Computed values

* Na3Ba3Ca3ScB6N12 (R3m): r2SCAN enthalpy of formation -1.19 eV atom⁻¹
* cubic iron germanide: r2SCAN ρ<sub>calc</sub> 8.10 g/cm^3, E<sub>coh</sub> per atom 4.16 eV atom⁻¹, Fermi-level density of states 0.302 per eV per atom
* Ni<sub>3</sub>Tm<sub>2</sub>Si<sub>5</sub> (Ibam, #72), (021) slab, NM calculation: r2SCAN surface formation energy 1.60 J/m^2
* Ni<sub>2</sub>La<sub>5</sub>Si<sub>3</sub> (Cmcm, #63): r2SCAN total magnetic moment per atom 0.00 Bohr magnetons per atom
* CsPd14AgBS2 (P3), (0001) surface: RPBE surface formation energy 0.21 J/m^2
* Pt3InGa5 (Imm2), (010) surface: r2SCAN surface formation energy 0.99 J/m^2
* Li13Zn11N12 (P1), neutral N vacancy, N-rich: r2SCAN E<sub>f</sub> 0.16 eV
* NbPt (P4/mmm): r2SCAN average energy of a set of vacancies 2.32 eV